Computed values

Nb₂Fe₃Al (space group P6₃/mmc, hexagonal) by DFT (r2SCAN) -> ε″ (interband, 3 eV) 18, ε″ (interband, 5 eV) 8.5
ScNiGe₃ (space group Cmmm, orthorhombic) by DFT (r2SCAN) -> mean Bader atomic volume of scandium 12.1 Å³, mean Bader atomic volume of nickel 14.2 Å³, mean Bader atomic volume of germanium 19.3 Å³
WAl₁₂ (space group Im-3, cubic) by DFT (r2SCAN) -> Re εr at 633 nm wavelength -11, imaginary part of the dielectric function at 633 nm 47
Sr₃Rh₄Bi₄ (space group I-43m, cubic) by r²SCAN+rVV10 -> site-projected magnetic moment of Rh 0.39 μB
NbRu₃Al₂ (space group P4/mmm, tetragonal) by DFT (r2SCAN) -> ε″ (interband, 0.5 eV) 18, ε″ (interband, 0.75 eV) 7.4, ε″ (interband, 1 eV) 8.4, ε″ (interband, 1.25 eV) 8.6, ε″ (interband, 1.5 eV) 14, ε″ (interband, 2 eV) 23
As₂Te₅ (space group C2/m, monoclinic) by r²SCAN+rVV10 -> As–Te nearest-neighbor distance 2.65 Å, NN Te–Te separation 3.00 Å
La4RhPtTe2 (space group P2/m) by r²SCAN+rVV10 -> absorptive part ε2 of the interband dielectric function averaged from 800 to 2500 nm 12
C₇H₆ClNS (space group P-1, triclinic) by r²SCAN+rVV10 -> Pugh's ductility index (B/G) 1.90, longitudinal sound velocity vL 3.71 km s⁻¹, sound velocity vT (shear mode) 2.06 km s⁻¹, average speed of sound 2.30 km s⁻¹, Debye temperature 308 K, amorphous limit of the lattice thermal conductivity 0.88 W m⁻¹ K⁻¹